Simulation summary

TiNbCoAl₅ [P4/mmm]
functional: GGA-PBEsol
density of electronic states g(E) within roughly 0.2 eV on either side of the Fermi level: 0.650 states/eV per atom
isotropic shear modulus μ (Hill approximation): 81.07 GPa
E_VRH: 202.5 GPa
C11: 205.6 GPa
C12: 133.2 GPa
C13: 75.68 GPa

NbTi₃ [I4/mmm]
functional: OFR2
density of electronic states g(E) within roughly 0.2 eV on either side of the Fermi level: 1.581 states/eV per atom
average band velocity magnitude at EF: 2.574 10⁵ m/s

Nb₅Al [Cmmm]
functional: DFT-LDA
density of electronic states g(E) within roughly 0.2 eV on either side of the Fermi level: 0.914 states/eV per atom

Nb₃Se₂ [R3̄m]
functional: DFT-LDA
density of electronic states g(E) within roughly 0.2 eV on either side of the Fermi level: 0.824 states/eV per atom

HfNiSi [P4/nmm]
functional: r2SCAN meta-GGA
density of electronic states g(E) within roughly 0.2 eV on either side of the Fermi level: 0.479 states/eV per atom

Sc₃IrRh₂Ga₃ [P6̄2m]
functional: LDA (VWN)
remark: doubtful
density of electronic states g(E) within roughly 0.2 eV on either side of the Fermi level: 0.653 states/eV per atom

Ag₂CdVTe₄ [I4̄2m], uniaxial strain ∥ [001]: -0.5%
functional: HSE06 hybrid DFT
density of electronic states g(E) within roughly 0.2 eV on either side of the Fermi level: 0.287 states/eV per atom
spin polarization near the Fermi level: 63.42 %
largest local spin magnetic moment μ_spin: 2.006 μ_B
strain energy Es: 0.042 meV per atom
stress along the uniaxial loading direction (positive for tension): -0.095 GPa

TaNbCN [Pmn2₁]
functional: rev-vdW-DF2
density of electronic states g(E) within roughly 0.2 eV on either side of the Fermi level: 0.357 states/eV per atom

rock-salt HfN [Fm-3m], +3.6% shear strain between [001] and [110]
functional: GGA-PBEsol
density of electronic states g(E) within roughly 0.2 eV on either side of the Fermi level: 0.292 states/eV per atom
average band velocity magnitude at EF: 11.05 10⁵ m/s
strain energy Es: 5.979 meV per atom
σ_shear: 4.564 GPa

AuCu₅Al₂ [I4/mmm]
functional: PBEsol+D3(BJ)
density of electronic states g(E) within roughly 0.2 eV on either side of the Fermi level: 0.304 states/eV per atom

Mg₄CuAg₂ [R3̄m]
functional: r2SCAN meta-GGA
density of electronic states g(E) within roughly 0.2 eV on either side of the Fermi level: 0.289 states/eV per atom

Pd₂AuCu₃ [P4/mmm]
functional: GGA-PBEsol
density of electronic states g(E) within roughly 0.2 eV on either side of the Fermi level: 0.279 states/eV per atom
ħω_p (directional average): 5.792 eV
ħω_p,ab: 5.830 eV
c-axis unscreened plasma energy: 5.716 eV
orientation-averaged ρλ product: 12.28 10⁻¹⁶ Ω m²
resistivity–mean free path product in the basal plane: 11.63 10⁻¹⁶ Ω m²